Computed values

an isolated system of one neutral argon atom and one neutral antimony atom (lowest-lying state found, central collision (b = 0), energy in the centre-of-mass frame) was studied in scalar-relativistic MP2 (remark: not checked against measurements), where its closest-approach distance at 1 eV equals 2.656 Å, its closest-approach distance at 3 eV equals 2.210 Å, its closest-approach distance at 10 eV equals 1.766 Å, its closest-approach distance at 30 eV equals 1.457 Å, its closest-approach distance at 100 eV equals 1.130 Å and its closest-approach distance at 300 eV equals 0.844 Å.